Simulation summary

compound & symmetry & case & functional & remark & result \\
\hline
gas-phase reaction between AlF$_{3}$ and SiH$_{2}$ yielding the insertion product Al(SiH$_{2}$F)F$_{2}$ & - & - & transition-state theory with Eckart tunneling on PW6B95-D3(BJ)//ωB97X-D3(BJ) & the same calculation in ωB97M-V missed its lab check on rates; in ωB97M-V at 300 °C it's limited by collisions, so only an upper bound; overstated, as the saddle lies below the reactants; may be far slower at low pressure & log₁₀ of the second-order rate constant (cm³ molecule⁻¹ s⁻¹) in the infinite-pressure limit at 100 °C -9.3; log₁₀ of the second-order rate constant (cm³ molecule⁻¹ s⁻¹) in the infinite-pressure limit at 200 °C -9.3; log₁₀ of the second-order rate constant (cm³ molecule⁻¹ s⁻¹) in the infinite-pressure limit at 300 °C -9.2; log₁₀ of the second-order rate constant (cm³ molecule⁻¹ s⁻¹) in the infinite-pressure limit at 400 °C -9.2 \\
aniline adsorbed on W(110), with half a layer of O in threefold hollows (2×1) & - & coverage 0.88 per nm², intact & rev-vdW-DF2 & - & d$_{min}$(N_ads-W_surf) 2.36 Å \\
wurtzite AlN with Zn on 8.33% of the cation sites and Zr on 8.33% of the cation sites & - & (0001) film at 0% biaxial strain, one quasi-random Al40Zn4Zr4N48 cell, single domain & DFT (r2SCAN) & the same calculation in r2SCAN+rVV10 missed its lab check & d33,f (clamped film, out-of-plane) 5.27 pm/V \\
hydroxylated (-111) surface of monoclinic HfO$_{2}$ with 2.3 terminal and 2.3 bridging OH groups per nm² & - & Hf atom (in C2H7HfO3; bonded to 3 O, and to 2 O of the surface) of the adsorbed product of the step O-Hf(OMe)3* + H2O → O-Hf(OH)(OMe)2* + MeOH (earlier: Hf(OMe)4 monomer binds at O-H and loses OMe as MeOH), adsorbate coverage of 0.76 per nm² & HSE06 ΔSCF on r²SCAN+rVV10 geometries & not checked against measurements; the product may have lower forms; less sure for a transition metal in a compound & core-level Hf 4f7/2 binding-energy shift (relative to Hf bonded to 4 O in gaseous Hf(OMe)4) -0.08 eV \\
CF$_{3}$CHFCF$_{3}$⁺ → CF$_{3}$CHF⁺ + CF$_{3}$ (gas phase) & - & parent molecule: 1,1,1,2,3,3,3-heptafluoropropane & ωB97M-V//ωB97X-D3(BJ) & not checked against measurements & E$_{diss}$ at 0 K 1.30 eV \\
charge-compensated Cr-doped tetragonal ZrO$_{2}$ (P42/nmc) with Cr on 6.25% of cation sites and vacancies on 1.56% of O sites & - & stress-free, Zr$_{30}$Cr$_{2}$O$_{63}$ SQS supercell, one configuration & r²SCAN+rVV10 & not checked against measurements & direction-averaged optical permittivity 5.10 \\
aqueous conversion of [MoO3(C2H3O2)]⁻ (tetrahedral, singlet, ligand bound by 1 carboxyl O) to [MoO3(C2H3O2)(H2O)]⁻ (octahedral, singlet, ligand bound by 2 carboxyl O) & - & balanced by liquid water; ligand, in any protonation state: acetate & r²SCAN-D4/SMD//B3LYP-D4 with no outer waters & not checked against measurements & standard Gibbs energy difference (products − reactants) at 25 °C 2.9 kJ/mol \\
amorphous Al$_{2}$O$_{3}$ surface bearing 7.2 OH groups per nm² & - & reaction O-H* + Ru(EtCp)(NC4H4) → O-Ru(NC4H4)* + EtCpH (Ru(EtCp)(NC4H4) = (ethylcyclopentadienyl)(pyrrolyl)ruthenium), 1.11 nm² supercell, gas pressure 10 Pa & transition-state theory on optB88-vdW//r²SCAN+rVV10 & r2SCAN+rVV10 missed its lab check on sticking probabilities; a lower path may exist; an upper limit; one patch of a glass that a learned potential made; the slab has a lower form; with estimated vibrations & log10 of the net turnover frequency in s⁻¹ at 150 °C, neglecting competing reactions -22.1; log10 of the net turnover frequency in s⁻¹ at 250 °C, neglecting competing reactions -14.7; log10 of the net turnover frequency in s⁻¹ at 350 °C, neglecting competing reactions -9.6; log10 of the net turnover frequency in s⁻¹ at 450 °C, neglecting competing reactions -6.6 \\
TiN(001)/monoclinic HfO$_{2}$(010)/TiN(001) capacitor with excess oxygen (7.5 atoms/nm²) & - & Hf atom (bonded to 7 O at 2.01 to 2.81 Å; 3.1 Å into the monoclinic HfO2(010) from the electrode's outer plane) in a stack & PBEsol ΔSCF on r²SCAN geometries & atoms' shifts narrowly missed their lab check; one small model of the interface; the shift's zero is unsure by a few tenths of an eV; the frozen core made Hf's shifts 21% too large in test molecules & core-level shift (CLS) of Hf 4f from its mean binding energy in (010)-oriented monoclinic HfO$_{2}$ between 3 and 5.5 Å from the metal -0.06 eV; initial-state (IS) core-level shift ΔE$_{IS}$ of Hf 4f, with the mean binding energy 3 to 5.5 Å away from the metal in monoclinic HfO$_{2}$(010) taken as zero -0.03 eV; final-state contribution to the Hf 4f core-level shift relative to the mean line 3 to 5.5 Å from the metal in monoclinic HfO$_{2}$(010) -0.03 eV \\
reduced-density amorphous InGaZnO$_{4}$ (ρ = 5.53 g cm⁻³) & - & O atom (of a hydroxyl; neighbours Ga at 1.95 Å (which has 4 O), Zn at 2.07 Å (5 O), Zn at 2.36 Å (5 O); H at 0.968 Å; 0.97 Å from the defect) at interstitial H (charge +1; as a hydroxyl; nearest metals Ga at 2.3 Å, Zn at 2.6 Å, Zn at 2.9 Å, Zn at 3.6 Å and Zn at 3.6 Å) & LAK ΔSCF on r²SCAN geometries & a learned potential made the glass; includes a lasting rearrangement of the glass; without the cell's charged background, about 0.2 eV higher per unit of positive charge & O 1s binding energy relative to the average for oxygen in the defect-free film 1.94 eV \\
monoclinic P21/c ZrO$_{2}$ co-doped with Y (6.25%) and Nb (6.25%) on the cation sublattice & - & stress-free, Zr$_{28}$Y$_{2}$Nb$_{2}$O$_{64}$ SQS supercell, one configuration & hybrid DFT (HSE06) & not checked against measurements & computed VBM–CBM gap (counting any defect levels) 4.66 eV \\
gaseous c-C4H8 & - & name: cyclobutane & binary-encounter-Bethe (BEB) theory on Hartree-Fock orbitals with an ωB97M-V threshold & not checked against measurements & peak position of the electron-impact ionization cross section 74 eV \\
intermediate in the aqueous cleavage of the Ge-Ge bond of GeH(SiH3)2-GeH3 (a cluster model of SiGe) by water & - & 3 further explicit waters, in pure water, direct path with no adduct; at this point: with the bond broken and a new group on the center & B3LYP-D4/C-PCM & - & Ge–Ge(leaving group) distance 4.304 Å; length of the new Ge-O bond 1.929 Å; angle between the newly bound group and the leaving group at the reaction center 86 ° \\
Zr$_{5}$Sn$_{3}$Se & P6$_{3}$/mcm, hexagonal & r2SCAN lattice parameters and atomic positions & hybrid DFT (HSE06) & - & average carrier speed at the Fermi level 4.46 ×10⁵ m/s \\
Si–Ge bond oxidation in SiH$_{2}$(OH)-Ge(SiH$_{3}$)$_{3}$ (SiGe model cluster) by aqueous HO$_{2}$⁻ & - & microsolvated by 3 additional H2O, c(etchant) = 1 mol/L, oxidation in multiple steps & PBE0-D3(BJ)/SMD//B3LYP-D4 & this method missed its lab check; ωB97M-V's barriers for Ge and SiGe are far above those from measured etch rates & ΔG‡ at 25 °C (maximum rise in G from the reactants or any prior minimum) 41.3 kJ/mol; log₁₀(k$_{TST}$/s⁻¹) per bond (25 °C, [etchant] = 1 M) 5.6 \\
ordered Hf$_{0.5}$Zr$_{0.5}$O$_{2}$ & Pc, monoclinic & Ga dopant on a Hf site next to a N dopant on an O site, polar orthorhombic phase, Hf and Zr in alternate (001) planes, charge -2, on the O site with 2 Hf at 2.12 to 2.24 Å and 2 Zr at 2.15 to 2.26 Å, atom: N with 1 Ga at 1.95 Å, 2 Zr at 2.14 to 2.22 Å and 1 Hf at 2.19 Å, part of the defect & HSE06 ΔSCF on r²SCAN geometries & such values missed their lab check & N 1s core-level shift with respect to N_O in the -1 charge state 0.03 eV \\
SiO$_{2}$/Si(001) (model 3) & - & mean line of the regular Si atoms inside the amorphous SiO2 in a stack & r²SCAN ΔSCF on HSE06 geometries & one small model of the interface; the frozen core made Si's shifts 12% too large in test molecules; includes this model's interface dipole & Si 2p binding energy shift relative to the average inside the Si layer 4.29 eV \\
Mo adatom at a close-packed step on Mo(110) with Cu at alternate step-edge sites & - & - & DFT (PBEsol) & the same calculation in r2SCAN+rVV10 missed its lab check on barriers; the adatom is metastable, as it's lower once it enters or rearranges the surface; the added element's arrangement is assumed & E$_{a}$ for hopping on the upper terrace 0.677 eV; energy barrier for hops parallel to the step, at its lower edge 0.710 eV; step-edge crossing barrier for a downward hop, referenced to the adatom at the upper edge 1.947 eV; saddle-point energy for hopping down the step relative to the terrace-diffusion saddle point 1.793 eV \\
organosilicate glass (SiCOH) with one methyl group to three Si (modelled as Si30C10O55H30) & - & reaction Si-O + H2O → Si-OH + H-O of one molecule with one Si-O bond, at one 1.62 Å bond picked for a low transition state, with the attacked Si bonded to 4 O, and the leaving O to 2 Si at an angle of 122° to the bond, in the product & r²SCAN+rVV10 & the glass is a bond-switching model & Si···O separation of the attacked centre and the leaving atom 3.26 Å; r(Si_attacked–O_molecule) 1.60 Å; separation of the migrating hydrogen from the molecule-derived oxygen 3.17 Å; distance between the leaving O and the transferred H 0.97 Å \\
O$_{2}$* → 2 O* on EtCp-precovered Ru(0001) (1.9 EtCp/nm²) & - & in-plane cell area 1.59 nm² & harmonic transition-state theory on RPBE//rev-vdW-DF2 & any barrier to entering the layer is left out; no saddle, as the path falls straight to the products & log10 of the probability of reaction per impinging gas molecule at 300 °C, provided the layer does not block it 0.0 \\
pair of neutral Ni and Rb atoms in vacuum & - & lowest electronic state found, relative to the separated-atom limit & scalar-relativistic PBE0 & not checked against measurements & interaction potential at an internuclear distance of 2 Å 0.628 eV; interaction potential at an internuclear distance of 2.2 Å -0.267 eV; interaction potential at an internuclear distance of 2.4 Å -0.876 eV \\
the transition state of the gas-phase reaction MoOF4 + HOSiH2OSiH2OH → MoO(OSiH2OSiH2OH)F3 + HF & - & singlet path; second reactant: a molecular model of a pair of neighbouring silanols; surface modeled: silica & ωB97X-D3(BJ) & - & interatomic distance R(Mo-F) of the cleaving bond 2.20 Å; Mo–F Mayer BO (bond being broken) 0.41; interatomic distance R(H-O) of the cleaving bond 1.17 Å; H–O Mayer BO (bond being broken) 0.48; incipient Mo–O bond distance 2.03 Å; Mayer bond order of the developing molybdenum–oxygen bond 0.65 \\
amorphous oxide with a metal composition of In:Ga:Zn = 1:2:1 & - & O atom (bonded to 1 In, 1 Ga and 2 Zn at 1.88 to 2.39 Å), quenched sample no. 2, free of defects & LAK on r²SCAN geometries & such values missed their lab check; a learned potential made the glass; the sign means little, as η is near 1 & C_Q (e²qQ/h) of ¹⁷O -2.00 MHz \\
a free-standing (001) film of 6 cation layers cut from monoclinic (P21/c) ZrO2 & - & with 1 × (3 O replaced by 2 N) on each face per 27 Å² cell & r²SCAN+rVV10 & not checked against measurements; the k-mesh can miss a band edge & mean IE of the two faces 6.71 eV; electron affinity E$_{vac}$ − E$_{C}$ (avg. of both sides) 3.47 eV; computed VBM–CBM gap (counting any surface states) 3.24 eV \\
Σ21[-111](541) symmetrical tilt grain boundary in face-centered cubic copper & - & - & RPBE & not checked against measurements & W$_{sep}$ 2.03 J/m^2 \\
NH$_{2}$/OH/NH-terminated amorphous Si$_{2}$N$_{2}$O (1.7, 3.4 and 3.4 groups/nm², respectively) & - & reaction N-H* + PCl3 → N-PCl2* + HCl, 1.18 nm² supercell, gas pressure 10 Pa & transition-state theory on rev-vdW-DF2//r²SCAN+rVV10 & this method missed its lab check on sticking probabilities; its edge-sharing tetrahedra may be unusually reactive; one patch of a glass that a learned potential made; the adsorbed by-product has given its proton to another atom; the saddle covers only part of the step; the slab has a lower form & log10 of the net turnover frequency in s⁻¹ at 150 °C, neglecting competing reactions -6.6; log10 of the net turnover frequency in s⁻¹ at 250 °C, neglecting competing reactions -5.5; log10 of the net turnover frequency in s⁻¹ at 350 °C, neglecting competing reactions -4.8; log10 of the net turnover frequency in s⁻¹ at 450 °C, neglecting competing reactions -4.2 \\
dissociation of SiI$_{2}$N(C(CH$_{3}$)(NCH$_{3}$))(CH$_{3}$)* into SiIN(C(CH$_{3}$)(NCH$_{3}$))(CH$_{3}$)* and I* on Si-terminated IrSi(011) (b < a < c setting) & - & - & r²SCAN+rVV10//rev-vdW-DF2 & not checked against measurements & energy of reaction with all species adsorbed separately -0.93 eV \\
gas-phase dissociative electron attachment e⁻ + C6H5Br → Ph⁻ + Br & - & parent molecule: bromobenzene & B2GP-PLYP-D3(BJ)//ωB97X-D3(BJ) & not checked against measurements & reaction threshold energy from thermochemistry at 0 K 2.44 eV \\
wz-AlN:Sr,Ti with 25% Sr and 25% Ti as percentages of all cation sites & - & stress-free, Al$_{24}$Sr$_{12}$Ti$_{12}$N$_{48}$ SQS supercell, one configuration & r²SCAN+rVV10 & - & mean BEC of N perpendicular to c -2.83 e; average Born effective charge of N along the c axis -2.88 e \\
N on O's site in amorphous Ga2O3 & - & at an O site originally bonded to Ga at 1.86 Å, Ga at 1.90 Å, Ga at 1.92 Å, Fermi level at the conduction band minimum, against ½N2 and ½O2 & hybrid DFT (HSE06) & a learned potential made the glass; not checked against measurements, and a related check on crystals missed; one site in one model & formation energy of the defect in the +1 charge state 6.23 eV; formation energy of the defect in the -1 charge state 3.37 eV \\
gas-phase reaction Hf(MeCp)2(CH3)2 + HOSiH2OSiH2OH → Hf(OSiH2OSiH2OH)(MeCp)2(CH3) + CH4 & - & second reactant: a molecular model of a pair of neighbouring silanols; surface modeled: silica & ωB97M-V//ωB97X-D3(BJ) & - & transmission coefficient κ (Eckart tunneling, highest TS, 100 °C) 0.96; transmission coefficient κ (Eckart tunneling, highest TS, 200 °C) 0.96; transmission coefficient κ (Eckart tunneling, highest TS, 300 °C) 0.96; transmission coefficient κ (Eckart tunneling, highest TS, 400 °C) 0.96 \\
amorphous MoO$_{3}$ with 4.1 × 10¹⁴ OH/cm² (model of Mo native oxide) & - & bis(dimethylamino)dimethylsilane adsorbed, A = 1.46 nm² per cell & r²SCAN+rVV10 & an electron probably moves on adsorption; one patch of a glass that a learned potential made; the adsorbed molecule is an ion & shortest Si–O distance between the molecule and the surface (Si in the molecule, O in the surface) 3.12 Å; adsorption-induced elongation of the molecule's longest-stretched Si-N bond 3 %; net molecular charge in the adsorbed state (Bader partitioning) 0.70 e \\